BEEF-vdW gives Cd₈O₂Se₅S (P1) an energy of mixing from Cd4OS3 and Cd4OSe3 in the Pmn21 structure of 0.942 meV/atom.
BEEF-vdW gives Cd₈O₂SeS₅ (Pm) an energy of mixing from Cd4OS3 and Cd4OSe3 in the Pmn21 structure of 0.586 meV/atom.